Formula & Symmetry & Case & Method & Remark & Arrhenius activation energy of the basal-plane mass-transport diffusion coefficient of W (not the tracer coefficient) at 300 °C [eV] & log10[D_W (cm² s⁻¹)] for net mass transport, not tracer diffusion, at 100 °C, ⊥ c & log10[D_W (cm² s⁻¹)] for net mass transport, not tracer diffusion, at 300 °C, ⊥ c & log10[D_W (cm² s⁻¹)] for net mass transport, not tracer diffusion, at 400 °C, ⊥ c \\
\hline
tetragonal WSi2 & I4/mmm & no deviation from stoichiometry & RPBE + transition-state theory with r2SCAN vibrations & the same calculation in r2SCAN missed its lab check on diffusion in compounds; may not be converged with the cell's size; a lower path may exist & 5.92 & -79.0 & -51.1 & -43.4 \\